We ran PBEsol ΔSCF on r2SCAN+rVV10 geometries on a surface As atom (bonded to Ga and In, and to O of the adsorbate; 1.1 Å above the adsorbate-free surface's top heavy atom) beside intact adsorbed O2 on clean In0.5Ga0.5As(110) (areal coverage of 0.69 per square nanometer) (remark: its lab check passed, but had no case like this; the alloy is an ordered stand-in; its calibration, in a metal, may not carry over; a bond of the surface opens) and found that its As 3d5/2 binding energy (referenced to the vacuum level of the adsorbate-free surface, calibrated to one measured line) is 46.28 eV.